Cu2In2TeS3 (C2); HSE06 hybrid DFT (remark: doubtful: it includes the strain energy of another functional's geometry); energy of mixing from CuInS2 and CuInTe2 in the I-42d structure 29.77 meV/atom